Calculated properties

Compound; Space group; Case; Functional; Remark; Result
boron nitride; Fmm2; neutral nitrogen vacancy, simulation box of 24 atoms; TASK; -; "cell spin magnetic moment 1 μB; largest atomic spin magnetic moment 0.049 μB"
ordered Zr0.75Ti0.25O2; I-42m; neutral lithium interstitial, simulation box of 24 atoms; GGA-PBE; doubtful; cell spin magnetic moment 1 μB